First-principles data

At the r2SCAN meta-GGA level, TiIrZn2 (space group #59) shows a G of 67.6 GPa, a Young's modulus of 179 GPa, a Poisson's ratio σ of 0.32, a theoretical density of 10.8 g/cc, an inverse volume compressibility of 166 GPa and a universal anisotropy factor AU of 0.28.
According to r2SCAN+rVV10, PbGdAgSe3 (space group #11) has a magnetization M of 0.00 μB per atom.
According to r2SCAN meta-GGA, AgRhF6 (space group #2) has an elastic stiffness constant C24 of 5.3 GPa, an elastic stiffness constant C25 of -7.2 GPa, an elastic stiffness constant C26 of -1.5 GPa, an elastic stiffness constant C34 of -7.9 GPa, an elastic stiffness constant C35 of 5.9 GPa and an elastic stiffness constant C36 of -2.0 GPa.
At the r2SCAN+rVV10 level, ReCl6 (space group #148) shows an elastic stiffness constant C15 of 0.1 GPa.
At the r2SCAN meta-GGA level, Sr2AcGaO5 (space group #140) shows a cell volume per atom of 14.7 Å3/atom.
According to r2SCAN meta-GGA, LaNi2Cu (space group R-3m) has a G of 32.5 GPa, a Young's modulus of 89.1 GPa, a Poisson's ratio σ of 0.37, a theoretical density of 8.55 g/cc, an inverse volume compressibility of 114 GPa and a universal anisotropy factor AU of 0.47.
At the r2SCAN+rVV10 level, K3Y3PaS8 (space group R-3m) shows an absolute difference between majority- and minority-spin VBM energies of 2.29 eV and an energy of the other spin channel's band edge above the conduction band minimum of 0.09 eV.
According to r2SCAN+U, CaAc3Mn4O12 (space group #38) has a calculated energy band gap of 0.00 eV.
At the r2SCAN meta-GGA level, BiFeOTe2 (space group #1) shows a G of 16.9 GPa, a Young's modulus of 42.5 GPa, a Poisson's ratio σ of 0.26, a theoretical density of 7.67 g/cc, an inverse volume compressibility of 24.5 GPa and a universal anisotropy factor AU of 2.1.
At the r2SCAN meta-GGA level, Pt14AgSb (space group #65) shows a 5d-projected local density of states at the Fermi level per eV per platinum atom of 0.94, a 4d-projected local density of states at the Fermi level per eV per silver atom of 0.11, a 5s-projected local density of states at the Fermi level per eV per antimony atom of 0.087 and a 5p-projected local density of states at the Fermi level per eV per antimony atom of 0.18.
According to r2SCAN+rVV10, Tl2Cu2USe4 (space group #12) has an effective mass of electrons at an angle of 8° to the crystallographic a axis of 2.2 m_0, an electron effective mass along b of 2.5 m_0 and an effective mass of electrons at an angle of 8° to the normal of the ab plane of 4.5 m_0.
At the r2SCAN+rVV10 level, C8H5N4NaO4 (space group #2) shows an elastic stiffness constant C24 of 6.5 GPa, an elastic stiffness constant C25 of -7.6 GPa, an elastic stiffness constant C26 of 3.5 GPa, an elastic stiffness constant C34 of 4.4 GPa, an elastic stiffness constant C35 of -9.8 GPa and an elastic stiffness constant C36 of 1.5 GPa.
According to r2SCAN meta-GGA, MgRuO4 (space group #13) has a valence-band separation Ev1 − Ev2 within the VBM spin channel of 0.00 eV.
According to r2SCAN+rVV10, Rb2MgGaSb2 (space group #72) has a mean Bader basin volume V_Bader of Rb of 31.5 Å^3, a mean Bader basin volume V_Bader of Mg of 8.4 Å^3, a mean Bader basin volume V_Bader of Ga of 22.2 Å^3 and a mean Bader basin volume V_Bader of Sb of 53.1 Å^3.
At the r2SCAN meta-GGA level, ScTiP (space group #129) shows a mean Bader basin volume V_Bader of Sc of 11.8 Å^3, a mean Bader basin volume V_Bader of Ti of 12.6 Å^3 and a mean Bader basin volume V_Bader of P of 25.5 Å^3.
According to r2SCAN+SOC, LuNb3(PO4)6 (space group #146) has a valence-band spin splitting Δv of 5 meV and an energy separation of the spin-split conduction bands of 24 meV.
According to r2SCAN meta-GGA, AgCoSe2 (space group #12) has a cell volume per atom of 20.1 Å3/atom.
According to HSE06 hybrid DFT, RuPt (space group #129) has a calculated energy band gap of 0.00 eV.
At the r2SCAN meta-GGA level, Ba6NiCu (space group #163) shows a ΔHf of 0.04 eV/atom.
At the r2SCAN meta-GGA level, Hf2MnFe3 (space group #194) shows a closest Fe–Fe contact distance of 2.46 Å, a minimum Mn–Fe interatomic distance of 2.52 Å and a minimum Hf–Mn interatomic distance of 2.91 Å.
At the r2SCAN+U level, Tl2NiPtO6 (space group C2/m) shows an unsigned on-site spin magnetic moment (Ni, w/ SOC) of 1.67 Bohr magnetons.
According to r2SCAN meta-GGA, NbPd2Cu2 (space group #12) has a cell volume per atom of 14.1 Å3/atom.
At the r2SCAN meta-GGA level, YAu2Si2 (space group I4/mmm) (remark: metallic, and in good metals electrons carry most of the heat) shows a carrier thermal conductivity at 300 K according to the Wiedemann–Franz law of 41 W/mK, a bulk-to-shear modulus ratio of 2.60, a longitudinal speed of sound of 4.44 km/s, a transverse sound velocity of 2.24 km/s, a mean sound velocity vm of 2.51 km/s, a Debye temperature TD of 283 K and a κL,min of 0.71 W/mK.
According to r2SCAN+rVV10, Rb2TcCl4F2 (space group C2/m) has an E above hull of 45 meV atom⁻¹, a cohesive energy (E_coh) of 3.80 eV/atom and a theoretical density of 3.53 g/cc.
At the r2SCAN shifted to the HSE06 gap level, Na5Li3Ti5O14 (space group #1) shows a long-wavelength refractive index of 1.98, an ion-clamped dielectric constant of 3.92, a n at 589 nm of 2.03, an optical anisotropy Δn in the long-wavelength limit of 0.144, an optical anisotropy Δn (589 nm) of 0.161 and a νd of 27.
According to r2SCAN+rVV10, Cs2AuTaSe4 (space group Fddd) has a Vzz at the Cs nucleus of -5.23 ×10²¹ V/m², an asymmetry parameter of the electric field gradient at Cs of 0.92, an absolute value of eQV_zz/h at the cesium nucleus of 0.434 MHz, a highest pure quadrupole resonance frequency of cesium of 0.085 MHz, a Vzz at the Ta nucleus of -3.73 ×10²¹ V/m² and an asymmetry parameter of the electric field gradient at Ta of 0.83.
According to r2SCAN meta-GGA, ZrAu3Al2 (space group P63/mmc) has a ρλ along the worst axis of 26.9 ×10⁻¹⁶ Ω m².
According to r2SCAN+rVV10, HgRuBr6 (space group #12) has an electron band mass of 6.00 m_0.
According to r2SCAN meta-GGA, Ag3Au12In (space group #187) has a reflectance at 450 nm of 53 %, a reflectance at 550 nm of 74 %, a reflectance at 633 nm of 85 % and a reflectance at 650 nm of 86 %.
At the r2SCAN meta-GGA level, Sr3In2Sn2 (space group #12) shows a ρλ along the worst axis of 74.8 ×10⁻¹⁶ Ω m².
According to r2SCAN+rVV10, Na2SiSe4 (space group #12) has a 3p-projected electron count per Si site in the occupied bands of 2.3, a 4p-projected electron count per Se site in the occupied bands of 4.6 and a VBM-referenced center of mass of the occupied Se 4p partial DOS of -2.37 eV.
According to r2SCAN meta-GGA, Y2MnNiAl4 (space group #38) has a Fermi-level density of states of 0.34 per eV per atom.